Simulation summary

B19 TiPt [Pmma], (001) surface, 4.8 Å film by PBEsol => workfunction 4.29 eV
ScAlN2 [R-3m], (10-10) surface, 3.5 Å film by PET-MAD-S 1.6 (machine-learned potential) => surface energy 2.45 J/m^2
(11-20) BeSnAs2 surface [R3m], 8.0 Å thick film by BLYP+D3(BJ) => E_vac − E_VBM 4.55 eV
FeCoPd [I4mm], (100) surface, 5.6 Å film by PET-OMat-S (machine-learned potential) => surface energy 1.77 J/m^2
MgZn2S3 [R3m], Va_{S}[0] (next to 1 Mg and 3 Zn), 24 atoms per supercell by PBEsol => average outward breathing displacement of the defect's nearest neighbours -0.150 Å, maximum atomic displacement in the host lattice 0.584 Å
ordered CaTe0.75Se0.25 [Pm-3m], Va_{Ca}[0] (next to 6 Te), 32 atoms per supercell by PBEsol => average outward breathing displacement of the defect's nearest neighbours -0.019 Å, maximum atomic displacement in the host lattice 0.038 Å
In3PAsSb [Imm2], (010) surface, 6.5 Å film by PBEsol (remark: doubtful: the gap is so narrow that the bands may be crossed or inverted) => computed direct band gap 0.638 eV
ThTi2O6 [C2/m], (010) surface, 3.8 Å film by PBEsol => E_vac − E_VBM 7.02 eV
(1 1 1) fcc titanium surface, 19.0 Å thick film by CHGNet 0.3.0 (machine-learned potential) => surface energy 0.61 J/m^2 [lab value: Ti (phase not stated): mean surface energy = 1.7 J/m² (high temperature, printed temperature unit doubtful)]
ZrTa2Nb3N6 [Cm], Zr_{Ta}[0] (site 1 of 2), 36-atom host supercell, chemical potentials taken from the elemental phases by AM05 (remark: doubtful: it includes the strain energy of another functional's geometry) => energy of formation -1.06 eV
AuBeSb [Cmc21], neutral Be-on-Au antisite, 24-atom cell, from the pure elements by MS2 (remark: doubtful: it includes the strain energy of another functional's geometry) => energy of formation 1.36 eV
(0 0 1) Cr3Se4 surface [C2/m], 11.2 Å thick film by PBEsol => electronic density of states near the Fermi level (within about 0.2 eV) 0.432 states/eV per atom, spin polarisation in the vicinity of the Fermi level 44.89 %, maximum spin magnetic moment on a single atom 3.161 μB
Hf2Pd, (100) film, slab thickness of about 8 Å by PBEsol => workfunction 3.76 eV
FeB-type TiSi [Pnma], (001) surface, 9.9 Å film by LDA => workfunction 4.22 eV
Si2CGe [Pmm2], neutral Ge interstitial, 32-atom cell by r2SCAN => electronic density of states near the Fermi level (within about 0.4 eV) 0.130 states/eV per atom
(11-20) KSr2AsI2 surface [P-6m2], 4.5 Å thick film by HSE06@PBE => computed direct band gap 1.847 eV
ordered Si0.5Ge1.5N2O [P1] by LDA => effective mass of electrons 0.45 mₑ
Ti3NbCo8 [P-4m2], Va_{Ti}[0] (next to 12 Co and 4 Ti), 24-atom host supercell, chemical potentials taken from the elemental phases by rev-vdW-DF2 (remark: doubtful: it includes the strain energy of another functional's geometry) => energy of formation 2.91 eV
CoNiSi4 [P4/mmm], Ge substituting for Si, under -1% of biaxial strain in the (001) plane, 1 in 16 by PBEsol => substitution energy E_sub 0.72 eV
(0 1 0) ordered Hf0.5Zr0.5O2 surface [Pmmn], 7.2 Å thick film by RPBE (remark: doubtful: it includes the strain energy of another functional's geometry) => surface energy 0.68 J/m^2
(1 0 0) Ti5MoN6 surface [C2/m], 8.9 Å thick film by PBEsol => electronic density of states near the Fermi level (within about 0.2 eV) 0.477 states/eV per atom
Zr2Zn, (100) film, ~8 Å thick, outermost Zn replaced by Cd by PBE => mean distance to the closest neighbouring atom 2.952 Å, height difference Δz between the highest and lowest atoms 7.281 Å, dNN between a substituted site and the rest of the film 3.119 Å
CoNiSi2 [Pmc21] by LDA => computed band-gap energy 0.00 eV
(0001) hcp lutetium surface, 21.9 Å thick film by PBEsol => electronic density of states near the Fermi level (within about 0.2 eV) 2.039 states/eV per atom
(0 0 1) rutile-type ruthenium dioxide surface, 6.2 Å thick film by PBE => workfunction 4.53 eV [lab value: RuO2 (tetragonal, P42/mnm): work function = 5.2 eV]
ruthenium (Ru) [Fm-3m], Au_{Ru}, 1 out of 27 by SevenNet-l3i5 (machine-learned potential) => substitution energy E_sub 0.98 eV
BiTaS2Se2 [Cm] by PBE+D3(BJ) => unit-cell parameter a 12.21 Å, b-axis length 3.585 Å, lattice parameter c 6.639 Å, density 7.082 g/cc, mean distance to the closest neighbouring atom 2.545 Å, conventional unit-cell parameter β 99.20 deg
InGa5P2As4 [P3m1], Va_{Ga}[0] (site 2 of 5), 36 atoms per supercell by PBEsol => average outward breathing displacement of the defect's nearest neighbours -0.273 Å, maximum atomic displacement in the host lattice 0.302 Å
(0 1 0) SnGeSb2Te5 surface [Cm], 9.3 Å thick film by r2SCAN => workfunction 4.76 eV
ordered Ga0.125Al0.875As0.5Sb0.5 [Cm], Cd_{Al} (site 3 of 7), with 7.14% cadmium by r2SCAN => unit-cell parameter a 28.72 Å, b-axis length 4.138 Å, lattice parameter c 7.295 Å, average distance from the dopant site to its 4 nearest neighbors 2.697 Å, lattice volume change on a per-atom basis 0.793 %
MnVO4 [P21/c] by MACE-MPA-0 (machine-learned potential) => volume 10.7 Å³ per atom
(11-20) ZrNb3C4 surface [R-3m], 4.8 Å thick film by PET-OMAD-S (machine-learned potential) => surface energy 3.47 J/m^2